crystal  case  theory  remark  most negative segregation energy among the sites, from the most stable site in bulk Rh (negative = attractive) [eV]
phosphorus at a Σ5 (001) twist grain boundary in face-centered cubic rhodium  boundary loaded with 1.38 solute atoms per nm²  PBEsol  the same calculation in r2SCAN missed its lab check  -1.17